With DFT-r2SCAN, we obtain for a Zn atom (bonded to 4 O; 3.63 Å from the defect) at interstitial H (charge +1; as a hydroxyl; nearest metals Ga at 2.4 Å, In at 2.7 Å, Ga at 2.8 Å, Zn at 2.9 Å and In at 3.5 Å) in InGaZnO4 (amorphous, low density, 5.53 g/cm³) (remark: not checked against measurements; a learned potential made the glass; without the cell's charged background, about 0.2 eV higher per unit of positive charge; with the core hole its sign may differ) an initial-state Zn 1s binding-energy shift (relative to its element's mean in the defect-free film) of -0.07 eV and an initial-state Zn 1s binding-energy shift (relative to the same atom without the defect) of -0.21 eV.